At the PBEsol on r2SCAN+rVV10 geometries level, a polar o-phase (Pca21) ZrO2 (111) film with 10 layers of metal ions and vacuum on both sides (polar axis along c, 4 H2O adsorbed on each surface and 1 H⁺ transferred from the positive to the negative surface per 46 Å² cell) (remark: not checked against measurements) shows a surface energy σ (mean of both faces, relative to the crystal and free H2O at 0 K) of -0.40 J m⁻², a relative energy ΔE taking the bulk m-phase (P21/c) and isolated H2O at 0 K as zero of -4.8 meV per cation, a parent bulk phase energy with the monoclinic (P21/c) bulk set to zero of 52.3 meV per cation and an energy change per cell on H2O uptake, relative to the bare film (negative if favourable) of -10.492 eV.
According to one-shot HSE06 on r2SCAN+rVV10 orbitals and geometries, an unsupported (211) nanosheet comprising 5 cationic layers of antipolar Pbca-HfO2 (indices in the a, b, c = 10.0, 5.2, 5.0 Å setting, adsorbate-free) (remark: not checked against measurements) has a surface energy σ (mean of both faces) of 1.24 J m⁻², a ΔE vs. bulk monoclinic (P21/c) of 402.7 meV per cation and a parent bulk phase energy with the monoclinic (P21/c) bulk set to zero of 56.9 meV per cation.
According to HSE06 on r2SCAN+rVV10 geometries, an unsupported (110) nanosheet comprising 4 cationic layers of t-Hf0.5Zr0.5O2 (P42/nmc) (indexed with a = 3.6 Å, b = 3.6 Å, c = 5.2 Å, alternating Hf/Zr layers, coverage of 2 H2O per 26 Å² surface cell on each side) (remark: the same calculation in r2SCAN+rVV10 missed its lab check) has a surface energy σ (mean of both faces, relative to the crystal and free H2O at 0 K) of -0.13 J m⁻².